{"formula": "amorphous oxide of In and Ga in the atomic ratio 1:1", "case": "In atom (neighbours O at 2.01, 2.08, 2.24 and 2.30 Å; nearest metal Ga at 2.82 Å; 2.66 Å from the defect) with the most spin in its sphere at an O vacancy holding one H (charge 0; as H on metal; the missing O was bonded to 1 In and 2 Ga; nearest metals Ga at 2.0 Å, Ga at 2.3 Å, In at 2.4 Å, In at 2.7 Å and In at 3.5 Å)", "xc": "HSE06 on r²SCAN geometries", "remark": "a learned potential made the glass; this form is never the stable one in HSE06", "s-like net spin within the atom's PAW radius [electrons]": 0.106, "p-orbital spin population in the atom's PAW sphere [electrons]": 0.078, "d-projected spin population within the atomic PAW sphere [electrons]": 0.014}
{"formula": "aqueous [Ta(C₆H₆NO₆)(OH)₂(H₂O)] complex", "case": "pentagonal bipyramidal, singlet, ligand bound by 1 amine N and 3 carboxyl O; ligand, in any protonation state: nitrilotriacetate", "xc": "B3LYP-D4/C-PCM with no outer waters", "bond distance d(O–H) for the H with the most positive atomic charge [Å]": 0.972, "ZPVE [kJ/mol]": 483.7, "ligancy of Ta": 7}
{"formula": "an intermediate of the gas-phase ligand exchange YCp3 + AlH3 → YHCp2 + AlH2Cp", "case": "singlet, with both the old and the new bonds", "xc": "PBE0-D3(BJ)//ωB97X-D3(BJ)", "remark": "not checked against measurements", "enthalpy relative to the separated reactants at 298 K [kJ/mol]": -98.0}
{"formula": "amorphous Ga-Zn oxide (Ga:Zn = 5:1)", "case": "O atom (bonded to 2 Ga and 1 Zn at 1.83 to 1.94 Å), defect-free, quenched sample 3", "xc": "LAK on r²SCAN geometries", "remark": "such values missed their lab check; a learned potential made the glass", "C_Q(¹⁷O) [MHz]": 5.31}
{"formula": "monoclinic (P21/c) HfO2 with Sr on 3.12% of the cation sites, compensating vacancies on 1.56% of the O sites and uncompensated vacancies on 3.12% of the O sites", "case": "stress-free, one quasi-random Hf31SrO61 cell", "xc": "HSE06", "remark": "not checked against measurements", "short lattice constant of the pseudocubic cell [Å]": 5.129, "intermediate pseudo-cubic cell parameter [Å]": 5.183, "longest pseudocubic lattice parameter [Å]": 5.299}
{"formula": "amorphous multicomponent oxide with In, Ga and Zn cations in a mole ratio of 1:3:2", "case": "Ga atom (bonded to 4 O; 3.66 Å from the defect) at an O vacancy holding two H (charge 0; as two H on metals; the missing O was bonded to 2 Ga and 2 Zn; nearest metals Zn at 1.9 Å, Ga at 2.0 Å, Ga at 2.1 Å, Zn at 2.4 Å and Zn at 3.4 Å)", "xc": "LAK on r²SCAN geometries", "remark": "such values missed their lab check; a learned potential made the glass", "gallium-71 quadrupolar coupling C_Q [MHz]": -17.1}
{"formula": "fluorinated β-Ga2O3(010), with 11.6 F per nm²", "case": "ligand transfer F* + AlCl(CH3)2 → CH3* + AlFCl(CH3), which hands CH3 to a top Ga atom (originally bonded to 3 F and 2 O; already with 2 CH3 in place of as many F; already 2.8 Å from its original site), 1.37 nm² cell", "xc": "ωB97M-V//r²SCAN+rVV10", "remark": "not checked against measurements; the surface is metastable, as it has a lower form", "pre-reaction adsorption energy, negative for a bound state [eV]": -2.01}
{"formula": "Al₂O₃(0001) (α phase, hydroxylated, terminal OH: 5.1 nm⁻², bridging OH: 5.1 nm⁻²)", "case": "surface O atom (bonded to 3 Al; 2.4 Å below the adsorbate-free surface's top heavy atom) beside reacted HCl (split into Cl (with no bond to the surface) and H (on O)), adsorbed at an areal density of 0.73/nm²", "xc": "r²SCAN on r²SCAN+rVV10 geometries", "remark": "other products may be lower", "Bader effective charge of oxygen in the ground state [e]": -1.65, "q_Bader(O) with the core hole (hole charge included) [e]": -0.93}
{"formula": "single gold adatom on platinum (111) subjected to 3% in-plane biaxial compression", "xc": "RPBE", "remark": "the same calculation in r2SCAN+rVV10 missed its lab check on metal adatoms; the adatom is partly embedded, or the surface buckles under it; probably depends on the cell's size", "adsorption energy relative to the free atom (negative = bound) [eV]": -2.132}
{"formula": "interstitial Si near the interface of HfO2/SiO2 on Si(001)", "case": "2.6 Å into the amorphous SiO2 from interface 1, the upper (001) face of Si against SiO2, bonded to 2 O at charge +2, bonded to 1 O + 2 Si at charge -2", "xc": "HISS", "remark": "one site in one model; one charge is only metastable; includes a wider rearrangement of the stack; the defect moves or rebonds away from this site; its depth differs with its charge; the same calculation in HSE06 missed its lab check", "energy of the +2/0 charge transition level above the valence-band maximum of silicon [eV]": -0.44}
{"formula": "Ge(100)-(2×1):H with H–Ge–Ge–H dimers", "case": "intact adsorbed HfCl4, adsorbed at an areal density of 0.78/nm²", "xc": "r²SCAN on r²SCAN+rVV10 geometries", "ΔE_vac relative to the adsorbate-free surface [eV]": 0.39}
{"formula": "amorphous multicomponent oxide with In, Ga and Zn cations in a mole ratio of 1:2:1", "case": "O atom (of a hydroxyl; neighbours Ga at 1.95 Å (which has 5 O), Zn at 1.97 Å (4 O); H at 0.990 Å; 0.99 Å from the defect) at interstitial H (charge +1; as a hydroxyl; nearest metals Zn at 2.2 Å, Zn at 2.6 Å, Ga at 2.7 Å, Ga at 2.8 Å and In at 2.9 Å), broadening width 1 eV, energies corrected to reproduce the experimental peak in ZnO", "xc": "LAK with a full core hole on r²SCAN geometries", "remark": "not checked against measurements; a learned potential made the glass", "O K-edge absorption cross section at the 1st of 2 peaks [Mb]": 1.05, "O K-edge XAS intensity at the top of peak 2 of 2 (as a cross section) [Mb]": 1.18}